DFT results

Within r²SCAN+U, FeMgSi2O6 (space group C2/c) is found to have a magnetic moment of 0.00 μB/atom.

BiFePaO6 (space group Cmm2) was studied in r²SCAN+U, where its magnetic moment equals 0.00 μB/atom.

Within r²SCAN, GaCuMn (space group P6_3/mmc) is found to have a magnetic moment of 0.00 μB/atom.

Within r²SCAN+rVV10, ZnGdRbTe3 (space group Cmcm) is found to have a magnetic moment of 0.00 μB/atom.